wurtzite aluminum nitride, carbon substitutional on nitrogen complexed with a lithium substitutional on aluminum, charge 0, spin 1/2, about Cs symmetry, nucleus: N with 4 Al at 1.88 to 1.92 Å, 3.3 Å from the atom with the most spin, mean of 2 alike; HSE06 (remark: this charge is never the stable one); principal ¹⁴N hyperfine value (smallest in size): 2.42 MHz; principal ¹⁴N hyperfine value (middle in size): 2.43 MHz; principal ¹⁴N hyperfine value (largest in size): 7.94 MHz; core-polarization part of the isotropic ¹⁴N hyperfine coupling: -1.68 MHz
wurtzite gallium nitride, calcium substitutional on gallium complexed with a silicon substitutional on gallium, charge +1, spin 1/2, about C1 symmetry, nucleus: N with 3 Ga at 1.96 to 1.98 Å and 1 Ca at 2.26 Å, with the most spin; HSE06; principal ¹⁴N hyperfine value (smallest in size): -7.80 MHz; principal ¹⁴N hyperfine value (middle in size): -7.86 MHz; principal ¹⁴N hyperfine value (largest in size): 100 MHz; core-polarization part of the isotropic ¹⁴N hyperfine coupling: -36.7 MHz
rutile GeO2 [P42/mnm], N on O's site next to N on O's site, charge +1, spin 1/2, about C1 symmetry, nucleus: N with 1 N at 1.44 Å and 3 Ge at 1.92 to 2.08 Å, part of the defect, 1.44 Å from the atom with the most spin; HSE06 (remark: this charge is never the stable one); principal ¹⁴N hyperfine value (smallest in size): -7.37 MHz; principal ¹⁴N hyperfine value (middle in size): -8.37 MHz; principal ¹⁴N hyperfine value (largest in size): 11.9 MHz; core-polarization part of the isotropic ¹⁴N hyperfine coupling: -5.13 MHz
monoclinic zirconia, carbon substitutional on oxygen complexed with a nitrogen substitutional on oxygen, charge +2, spin 1/2, on the O site with 3 Zr at a mean 2.09 Å and the O site with 3 Zr at a mean 2.09 Å, about C1 symmetry, nucleus: N with 1 C at 1.23 Å and 3 Zr at 2.28 to 2.66 Å, part of the defect, 1.23 Å from the atom with the most spin; HSE06; principal ¹⁴N hyperfine value (smallest in size): -9.20 MHz; principal ¹⁴N hyperfine value (middle in size): -10.8 MHz; principal ¹⁴N hyperfine value (largest in size): 19.7 MHz; core-polarization part of the isotropic ¹⁴N hyperfine coupling: -8.65 MHz
hexagonal boron nitride, aluminum substitutional on boron complexed with a missing nitrogen atom, at the measured lattice, charge 0, spin 1/2, about C2 symmetry, nucleus: N with 2 B at 1.41 to 1.43 Å and 1 Al at 1.79 Å, 2.9 Å from the atom with the most spin, mean of 2 alike; HSE06; principal ¹⁴N hyperfine value (smallest in size): 2.12 MHz; principal ¹⁴N hyperfine value (middle in size): 2.25 MHz; principal ¹⁴N hyperfine value (largest in size): 4.03 MHz; core-polarization part of the isotropic ¹⁴N hyperfine coupling: -0.41 MHz
A-type lanthanum oxide, nitrogen substitutional on oxygen complexed with a missing lanthanum atom, charge -3, spin 1/2, on the O site with 6 La at a mean 2.73 Å, about C1 symmetry, nucleus: N with 5 La at 2.42 to 2.77 Å, part of the defect and with the most spin; HSE06; principal ¹⁴N hyperfine value (smallest in size): -20.3 MHz; principal ¹⁴N hyperfine value (middle in size): -20.6 MHz; principal ¹⁴N hyperfine value (largest in size): 90.4 MHz; core-polarization part of the isotropic ¹⁴N hyperfine coupling: -38.8 MHz
sinoite (disilicon dinitride oxide), scandium substitutional on silicon, charge 0, spin 1/2, about C1 symmetry, nucleus: N with 3 Si at 1.72 to 1.73 Å, 2.76 Å from the atom with the most spin; HSE06; principal ¹⁴N hyperfine value (smallest in size): -0.88 MHz; principal ¹⁴N hyperfine value (middle in size): -1.07 MHz; principal ¹⁴N hyperfine value (largest in size): 5.91 MHz; core-polarization part of the isotropic ¹⁴N hyperfine coupling: -2.19 MHz
anatase (titanium dioxide), nitrogen substitutional on oxygen complexed with a nitrogen substitutional on oxygen, charge -1, spin 1/2, about C1 symmetry, nucleus: N with 3 Ti at 1.87 to 1.92 Å, part of the defect, 2.7 Å from the atom with the most spin; HSE06 (remark: this charge is never the stable one); principal ¹⁴N hyperfine value (smallest in size): 3.92 MHz; principal ¹⁴N hyperfine value (middle in size): 3.99 MHz; principal ¹⁴N hyperfine value (largest in size): 19.7 MHz; core-polarization part of the isotropic ¹⁴N hyperfine coupling: -5.45 MHz